Simulation summary

[DFT-LDA] ZrTi3S8 in C222, #21, -1.5% (001) biaxial strain: electronic density of states near the Fermi level (within about 0.4 eV) = 0.269 states/eV per atom
[DFT (PBEsol)] FeGa4 in Im-3m, #229 (remark: doubtful): electronic density of states near the Fermi level (within about 0.4 eV) = 0.744 states/eV per atom, largest normal-mode wavenumber at the simulation cell's Brillouin-zone center = 341.3 cm^-1
[DFT (PBEsol)] Ti7NiSi8 in Pm, #6, -2.4% (001) biaxial strain: electronic density of states near the Fermi level (within about 0.4 eV) = 0.534 states/eV per atom, ΔE vs. the undeformed cell = 14.97 meV atom⁻¹, half-trace of the in-plane stress tensor (compression negative) = -7.331 GPa
[DFT (PBEsol)] Ti2Hf3Nb2C7 in Imm2, #44, +1.5% (001) biaxial strain: electronic density of states near the Fermi level (within about 0.4 eV) = 0.249 states/eV per atom, ΔE vs. the undeformed cell = 9.143 meV atom⁻¹, half-trace of the in-plane stress tensor (compression negative) = 8.661 GPa
[DFT (PBE)] ZrWNi in Imma, #74, NSP calculation: electronic density of states near the Fermi level (within about 0.4 eV) = 1.230 states/eV per atom, relative energy E_rel (FM-initialized state taken as zero) = 2.04 meV per Ni atom
[DFT-LDA] InAl5N5As in P3m1, #156: electronic density of states near the Fermi level (within about 0.4 eV) = 0.122 states/eV per atom
[DFT (PBE)] zirconium monosilicide (ZrSi) in Pnma, #62, keeping the IrSi lattice: electronic density of states near the Fermi level (within about 0.4 eV) = 0.755 states/eV per atom
[r2SCAN meta-GGA] La3Mo2N3O4 in Immm, #71: electronic density of states near the Fermi level (within about 0.4 eV) = 0.249 states/eV per atom
[DFT-LDA] copper monoxide (CuO), 2D sheet: electronic density of states near the Fermi level (within about 0.4 eV) = 0.443 states/eV per atom, mean in-plane stiffness (2D Young's modulus) = 89.11 N/m
[r2SCAN meta-GGA] Li2Mn3GaO8 in R-3m, #166, shear strain of +0.75% between the [11-20] and [0001] directions: electronic density of states near the Fermi level (within about 0.4 eV) = 0.215 states/eV per atom, spin polarisation in the vicinity of the Fermi level = -64.30 %, maximum spin magnetic moment on a single atom = 2.565 μ_B, ΔE vs. the undeformed cell = 0.139 meV atom⁻¹, τ = 0.522 GPa
[vdW-DF-cx] In4GeTe7 in P-3m1, #164: electronic density of states near the Fermi level (within about 0.4 eV) = 0.401 states/eV per atom
[DFT (PBEsol)] HfNb2TiO8 in Pm, #6, at 8 GPa: electronic density of states near the Fermi level (within about 0.4 eV) = 0.434 states/eV per atom